We ran r2SCAN on Ru3Co5Si8 (R3, No. 146) and found that its density of states within about 0.4 eV of the Fermi level is 0.301 states/eV per atom, its spin polarisation near the Fermi level is -31.15 % and its largest spin moment on one atom is 0.912 μB.

We ran vdW-DF on Ba3ScO (Pm-3m) and found that its density of states within about 0.4 eV of the Fermi level is 1.588 states/eV per atom, its shear modulus (Hill average) is 10.00 GPa, its Young's modulus (Hill average) is 27.11 GPa, its elastic constant C11 is 35.93 GPa, its elastic constant C12 is 28.97 GPa and its elastic constant C44 is 19.57 GPa.

We ran optB88-vdW on the neutral Ta vacancy in Ta3V3Rh2 (R32, No. 155) (supercell size: 32 atoms) and found that its density of states within about 0.4 eV of the Fermi level is 1.019 states/eV per atom.

We ran PBEsol on the neutral Pu vacancy in PuWC2 (Pnma, No. 62) (supercell size: 32 atoms) and found that its density of states within about 0.4 eV of the Fermi level is 1.230 states/eV per atom, its spin polarisation near the Fermi level is 10.65 % and its net spin moment of the cell is 4.514 μB.

We ran mBEEF on Fe3PtPd2Ni2 (Cm, No. 8) and found that its density of states within about 0.4 eV of the Fermi level is 0.642 states/eV per atom, its spin polarisation near the Fermi level is -57.83 % and its largest spin moment on one atom is 3.265 μB.

When Zr on the Ta site (13-fold site) in Ta3Mn (P4/mmm, No. 123) (1 out of 24) is calculated with HSE06, the density of states within about 0.4 eV of the Fermi level is 0.545 states/eV per atom.

We ran HISS on Sn on the Ge site in Y8GaGe3Te4 (R-3m, No. 166) (1 out of 6) and found that its density of states within about 0.4 eV of the Fermi level is 0.289 states/eV per atom.

When Sc2NS (P63/mmc, No. 194) is calculated with HSE06, the density of states within about 0.4 eV of the Fermi level is 0.301 states/eV per atom.

We ran HSE06 on S substituting for Te (site 2 of 3) in a sheet of Ta2Te3 (1 in 18) and found that its density of states within about 0.4 eV of the Fermi level is 0.308 states/eV per atom.

When Sb on the Si site in Heusler MnCo2Si (Fm-3m, No. 225) (1 out of 8) is calculated with AM05, the density of states within about 0.4 eV of the Fermi level is 0.434 states/eV per atom, the spin polarisation near the Fermi level is 37.56 %, the net spin moment of the cell is 40.99 μB and the largest spin moment on one atom is 3.035 μB.

Experimentally, MnAl (τ, P4/mmm) has an ordered moment of 1.94 μB (for Mn). When MnAl (manganese aluminum) (P4/mmm, No. 123) is calculated with r2SCAN, the density of states within about 0.4 eV of the Fermi level is 0.503 states/eV per atom, the spin polarisation near the Fermi level is -45.06 % and the largest spin moment on one atom is 2.628 μB.

We ran r²SCAN+SOC on In on the Ti site (12-fold site) in Ti5Se4 (I4/m, No. 87) (1 out of 15) and found that its density of states within about 0.4 eV of the Fermi level is 0.670 states/eV per atom.

We ran r2SCAN on a neutral Te vacancy in Sc3Sb2Te (P63/mmc) (48-atom cell) and found that its density of states within about 0.4 eV of the Fermi level is 0.436 states/eV per atom.

We ran r²SCAN-L on Ca substituting for La in La4Sn3 (I-43d) (12.5% Ca) and found that its density of states within about 0.4 eV of the Fermi level is 0.696 states/eV per atom.

We ran r2SCAN on a neutral Ge vacancy (site 4 of 4) in Sn3Ge4Si5 (P1) (24-atom cell) and found that its density of states within about 0.4 eV of the Fermi level is 0.183 states/eV per atom.

We ran r2SCAN on TiAu8 (I4/mmm, No. 139) and found that its density of states within about 0.4 eV of the Fermi level is 0.645 states/eV per atom.

When the neutral C vacancy in Sc4GeCBi (P21/m, No. 11) (supercell size: 28 atoms) is calculated with HISS, the density of states within about 0.4 eV of the Fermi level is 0.556 states/eV per atom.

We ran HSE06 on LaYSbBi (R3m, No. 160) and found that its density of states within about 0.4 eV of the Fermi level is 0.109 states/eV per atom, its shear modulus (Hill average) is 33.79 GPa, its Young's modulus (Hill average) is 84.67 GPa, its elastic constant C11 is 100.2 GPa, its elastic constant C12 is 29.69 GPa and its elastic constant C13 is 41.82 GPa.

When TiAlIr2Co8 (P-4m2, No. 115) is calculated with PBEsol, the density of states within about 0.4 eV of the Fermi level is 1.251 states/eV per atom, the spin polarisation near the Fermi level is -55.44 %, the largest spin moment on one atom is 1.506 μB and the energy of mixing from TiIrCo4 and AlIrCo4 in the F-43m structure is 1.767 meV/atom.

We ran PBEsol on Sn substituting for Zn in Mg3PtPd2Zn3 (P-62m) (1 in 9) and found that its density of states within about 0.4 eV of the Fermi level is 0.347 states/eV per atom.

We ran PBEsol on a neutral Zn vacancy (site 2 of 4) in Ta3MoZn8 (P3m1) (36-atom cell) and found that its density of states within about 0.4 eV of the Fermi level is 0.499 states/eV per atom.

We ran LDA on Pd substituting for Pt (next to 4 Pt and 8 W) in WPt (Amm2) (1 in 18) and found that its density of states within about 0.4 eV of the Fermi level is 0.616 states/eV per atom.

When Pt on the Rh site in Rh2AgSn4 (R-3m, No. 166) (1 out of 8) is calculated with PBEsol, the density of states within about 0.4 eV of the Fermi level is 0.405 states/eV per atom.

When Ga on the Sn site (site 1 of 2) in Sn6AsTe3S2 (C2/m, No. 12) (1 out of 18) is calculated with r2SCAN, the density of states within about 0.4 eV of the Fermi level is 0.321 states/eV per atom.